Computed values

InAlO3 (space group #1), Zr-on-Al substitution (6-fold site), 1 of 6 replaced; GGA-PBE; calculated maximum gap around the Fermi energy: 1.341 eV; calculated ε(lowest unoccupied) − ε(highest occupied): 0.000 eV
vanadium disilicide (VSi2) (space group #70), (001) surface, thickness t = 8.3 Å; GGA-PBEsol; work function Φ: 4.26 eV; vs measured: VSi2 (P6222): work function = 3.2 eV (298 K)
GaAl2P3, (010) thin film, ~12 Å thick ({110} of the parent cubic lattice); HSE06@PBE; ionization energy: 6.02 eV
ordered Cd0.5Hg0.5S (space group #8), Bi-on-Cd substitution (site 2 of 2), 25% Bi doping; PBEsol+D3(BJ); calculated maximum gap around the Fermi energy: 0.762 eV; calculated ε(lowest unoccupied) − ε(highest occupied): 0.000 eV
TiNbSi4 (010) (space group #38), thickness t = 3.5 Å; SevenNet-0 (machine-learned potential); surface formation energy: 1.68 J/m^2
Hf2Sn2Se3S5 (space group #1), N-on-S substitution (site 1 of 5), 1 of 10 replaced; HSE (remark: doubtful); cell spin magnetic moment: 0.500 μ_B; largest on-site spin moment: 0.068 μ_B
manganese bismuth (MnBi) (space group #194), Sb-on-Bi substitution, 25% Sb doping; revPBE; cell spin magnetic moment: 14.6 μ_B; largest on-site spin moment: 3.925 μ_B
ordered Mg0.375Zn0.625O (space group #156), Y-on-Mg substitution (site 1 of 3), 1 of 9 replaced; PET-OMAD-S (machine-learned potential); energy of substitution: -0.76 eV
tantalum metal (Ta), (110) thin film, ~14 Å thick; GGA-PBEsol; work function Φ: 4.86 eV
La2MnSb4 (space group P-4m2), neutral Sb vacancy (site 2 of 3), 28-atom cell, from the pure elements; r²SCAN; defect formation enthalpy ΔHf: 1.32 eV
MnCo3 (111) (space group #221), thickness t = 7.9 Å; MEAM (force field); surface formation energy: 1.75 J/m^2
In2GaAlAs4 (space group #25); DFT-LDA; crystal density: 5.249 g/cc; nearest-neighbor distance averaged over all atoms: 2.490 Å; lattice constant a: 4.121 Å; unit-cell edge length b: 8.243 Å; lattice parameter c: 5.830 Å; average distance from As to its 4 nearest neighbors: 2.526 Å